First-principles data

crystal  symmetry  case  experiment  functional  result
W₃Gd₂O₁₂  No. 230  -  W3Gd2O12 (C2/c): density 7470 kg/m³  r²SCAN  crystal density 5.22 g/cm3; energy relative to competing phases 68 meV/atom; cohesive energy per atom 6.65 eV per atom
ordered In₀.₈Ga₀.₂  No. 87  -  -  r2SCAN+rVV10  crystal density 7.27 g/cm3; cohesive energy per atom 2.67 eV per atom; DOS(EF) 0.39 per eV per atom
Ni₂Ag₄TeO₇  No. 5  -  -  r2SCAN+U  crystal density 6.79 g/cm3; energy relative to competing phases 72 meV/atom; DOS(EF) 0.02 per eV per atom
In₃CuS₄  No. 160  -  -  r²SCAN  crystal density 5.14 g/cm3; energy relative to competing phases 98 meV/atom; cohesive energy per atom 3.43 eV per atom
NaMg7Fe4H24  P-43m  -  -  r²SCAN  crystal density 2.76 g/cm3; energy relative to competing phases 36 meV/atom; cohesive energy per atom 2.70 eV per atom; DOS(EF) 0.22 per eV per atom
CdRu₂Ta  No. 225  -  -  r2SCAN+rVV10  crystal density 13.19 g/cm3; cohesive energy per atom 5.90 eV per atom; DOS(EF) 0.862 per eV per atom
GaZn₃Y₄  No. 166  -  -  r²SCAN  crystal density 5.69 g/cm3; energy relative to competing phases 15 meV/atom; cohesive energy per atom 3.43 eV per atom; DOS(EF) 0.86 per eV per atom
PtNiO₄  No. 10  non-spin-polarized  -  r2SCAN+U  crystal density 9.09 g/cm3; DOS(EF) 0.336 per eV per atom
GaInCuPSe₂  No. 44  -  -  r2SCAN+rVV10  crystal density 5.31 g/cm3; energy relative to competing phases 38 meV/atom; cohesive energy per atom 3.62 eV per atom
NaZn₂HP₂O₈  No. 2  -  -  r2SCAN+rVV10  crystal density 3.27 g/cm3; energy relative to competing phases -3 meV/atom; cohesive energy per atom 4.77 eV per atom
Ga₂InP₃  No. 44  -  -  r2SCAN+rVV10  crystal density 4.42 g/cm3; energy relative to competing phases 15 meV/atom; cohesive energy per atom 3.67 eV per atom
Cu₂NiCo  No. 187  -  -  r²SCAN  crystal density 9.18 g/cm3; energy relative to competing phases 103 meV/atom; cohesive energy per atom 4.20 eV per atom; DOS(EF) 0.53 per eV per atom
Ru₂TaMg  No. 225  -  -  r2SCAN+rVV10  crystal density 11.34 g/cm3; energy relative to competing phases 9 meV/atom; cohesive energy per atom 6.23 eV per atom; DOS(EF) 0.70 per eV per atom
OsNiZr₂Sb₂  No. 115  -  -  r²SCAN  crystal density 9.25 g/cm3; energy relative to competing phases -86 meV/atom; cohesive energy per atom 5.62 eV per atom
SnY₂S₄  No. 166  -  -  r²SCAN  crystal density 3.87 g/cm3; energy relative to competing phases 124 meV/atom; cohesive energy per atom 5.07 eV per atom
NbScN₂  No. 194  -  -  r²SCAN  crystal density 6.38 g/cm3; cohesive energy per atom 6.88 eV per atom
Hf₁₈MgLi₅N₂₄  No. 8  -  -  r²SCAN  crystal density 11.10 g/cm3; energy relative to competing phases 8 meV/atom; cohesive energy per atom 6.80 eV per atom; DOS(EF) 0.18 per eV per atom
PS₂  No. 164  -  -  r2SCAN+rVV10  crystal density 2.91 g/cm3; energy relative to competing phases 178 meV/atom; cohesive energy per atom 3.26 eV per atom; DOS(EF) 0.35 per eV per atom
In₄Sc₂Na₃K₃O₁₂  No. 12  -  -  r²SCAN  crystal density 4.88 g/cm3; energy relative to competing phases 21 meV/atom
HeSi  No. 227  -  -  r²SCAN  crystal density 2.16 g/cm3; cohesive energy per atom 1.83 eV per atom
ZnSrSbF  No. 166  -  -  r²SCAN  crystal density 5.24 g/cm3; cohesive energy per atom 3.58 eV per atom
Pt₃KRb₃Si₁₂P₈  No. 223  -  -  r²SCAN  crystal density 4.54 g/cm3; energy relative to competing phases 201 meV/atom; cohesive energy per atom 4.10 eV per atom
Os₂Re₂BaB₄  No. 81  -  -  r²SCAN  crystal density 12.85 g/cm3; energy relative to competing phases 160 meV/atom; cohesive energy per atom 6.62 eV per atom; DOS(EF) 0.34 per eV per atom
Hf₂KCs₃O₆  No. 193  -  -  r²SCAN  crystal density 6.96 g/cm3; energy relative to competing phases 136 meV/atom; cohesive energy per atom 5.30 eV per atom